amorphous SiO2 with 4.1 OH per nm², band of the symmetric C-H stretch of CH3 bonded to C (one mode per cell) at the reacting site after the step O-H* + O-Si(nPr)Cl2* → (O)2Si(nPr)Cl* + HCl (earlier: Si(nPr)Cl3 binds at O-H and loses Cl as HCl), 1.5 nm² cell
functional: rev-vdW-DF2
remark: such values missed their lab check in r2SCAN+rVV10; one small patch, and a learned potential made the glass; the product may have lower forms
harmonic frequency: 2936 cm^-1

clean GaAs (110), neutral O atom on As's site, 1.35 nm² cell
functional: RPBE//r2SCAN+rVV10
remark: r2SCAN+rVV10 missed its lab check; includes a rearrangement of the surface
E_seg(6→surface), negative = favourable: -0.85 eV
subsurface segregation energy from layer 6 to layer 3, negative if favored: -0.05 eV
energy change on moving the atom from the sixth to the fourth layer: -0.09 eV

Rh(hfac)(CO)2 adsorbed on Rh(100), hfac: hexafluoroacetylacetonate
functional: r2SCAN+rVV10//rev-vdW-DF2
remark: the same calculation in rev-vdW-DF2 missed its lab check on binding energies
Gibbs free energy change on adsorption (harmonic) at 200 °C and 10 Pa: -3.72 eV
Gibbs free energy change on adsorption (harmonic) at 300 °C and 10 Pa: -3.40 eV
Gibbs free energy change on adsorption (harmonic) at 400 °C and 10 Pa: -3.08 eV

the gas-phase protolysis Pt(CH3O)(MeCp)(CH3)2 + CH3OH → Pt(CH3O)2(MeCp)(CH3) + CH4
functional: ωB97M-V//ωB97X-D3(BJ)
remark: this method missed its lab check on transition metals' reaction enthalpies
H(products) − H(reactants) at 298 K: 27.3 kJ mol⁻¹
Gibbs free energy of reaction at 100 °C and 1 bar: 40.2 kJ mol⁻¹
Gibbs free energy of reaction at 200 °C and 1 bar: 43.6 kJ mol⁻¹
Gibbs free energy of reaction at 300 °C and 1 bar: 47.0 kJ mol⁻¹
Gibbs free energy of reaction at 400 °C and 1 bar: 50.4 kJ mol⁻¹

reaction RuCl2(CO)3* → RuCl2(CO)2* + CO* on Ru/Si-terminated CsCl-type RuSi(110) precovered with 5.1 Cl per nm², 0.97 nm² cell
functional: harmonic transition-state theory on optB88-vdW//rev-vdW-DF2
remark: the same calculation in rev-vdW-DF2 missed its lab check on clean surfaces' barriers; the saddle has no imaginary mode on a rigid slab; the layer rearranges into a higher form than its reference, and a lower one may exist; may be too fast, as any rise to the separated fragments isn't counted
log10 of the unblocked reaction probability per gas-surface encounter at 300 °C (no blocking by the layer): 0.0

otherwise hydrogen-terminated Si(110) surface, band of the bend of SiH bonded to Ge and two Si (mixed with the wag of PH2 bonded to Ge; 3 modes per cell) at the reacting site after the step PH3(g) → PH2* + H* (at two bonded surface atoms (bare Ge and bare Ge)), 1.3 nm² cell
functional: DFT-PBEsol
remark: not checked against measurements; the product may have lower forms; rough, from few k-points
IR intensity per cell summed over both in-plane directions: 550 km/mol

amorphous In-Zn oxide (In:Zn = 1:3), Zn atom (bonded to 3 O; to 4 O without the defect; 2.02 Å from the defect) at an O vacancy holding one H (charge -1; as H on metal; the missing O was bonded to 3 In and 1 Zn; nearest metals Zn at 1.8 Å, In at 1.9 Å, Zn at 2.0 Å, In at 2.8 Å and In at 3.7 Å)
functional: DFT-r2SCAN
remark: such values missed their lab check; a learned potential made the glass; it may ionize in a larger cell; metals trap two of the electrons, and in HSE06 such forms are almost never as stable as charge +1; includes a lasting rearrangement of the glass
⁶⁷Zn quadrupolar coupling constant C_Q: 20.7 MHz
EFG asymmetry parameter η: 0.77

gas-phase dissociative ionization e⁻ + InF3(NHMe2) → InF3 + HNMe2⁺ + 2 e⁻
functional: CCSD(T)//ωB97X-D3(BJ)
remark: not checked against measurements
thermochemical threshold at 0 K: 10.01 eV

SiBr2I2(a) → SiBr2I(a) + I(a) on the Si-terminated (110) face of Mo5Si3
functional: harmonic transition-state theory on optB88-vdW//rev-vdW-DF2
remark: the same calculation in rev-vdW-DF2 missed its lab check on barriers; a much lower path may exist; DFT didn't follow the whole path
log10 of the forward rate constant in s⁻¹ at 200 °C: -3.6
log10 of the forward rate constant in s⁻¹ at 300 °C: -0.7
log10 of the forward rate constant in s⁻¹ at 400 °C: 1.4
300 °C reverse rate constant per site at unit coverages, log10(k/s⁻¹): -5.1
log10 γ at 300 °C, γ = reaction probability per gas-surface collision: 0.0

single Ir impurity atom in glassy SiOₓ with x = 1.75, charge +1, Fermi level at mid-gap, mean over cells' lowest sites
functional: r2SCAN+rVV10 on r2SCAN geometries
remark: not checked against measurements; the glass is a bond-switching model
solution energy relative to bulk Ir: 3.17 eV
E_sol (ref. free Ir atom): -4.41 eV

amorphous In-Zn-O with In:Zn = 1:5, Zn atom (bonded to 4 O; 3.93 Å from the defect) at an O vacancy holding one H (charge -1; as H on metal; the missing O was bonded to 4 Zn; nearest metals Zn at 1.7 Å, Zn at 1.8 Å, Zn at 1.9 Å, Zn at 2.1 Å and Zn at 3.2 Å)
functional: DFT-r2SCAN
remark: such values missed their lab check; a learned potential made the glass; it may ionize in a larger cell; metals trap two of the electrons, and in HSE06 such forms are almost never as stable as charge +1
⁶⁷Zn quadrupolar coupling constant C_Q: 12.5 MHz
EFG asymmetry parameter η: 0.44

(Mg, Ti)-codoped w-AlN with Mg on 16.7% and Ti on 16.7% of cation sites, (0001) film at -3% biaxial strain, one quasi-random Al32Mg8Ti8N48 cell, lowest unconstrained path found for polarization reversal in 48 formula units
functional: r2SCAN+rVV10
remark: not checked against measurements
switching barrier Eb: 83.6 meV per formula unit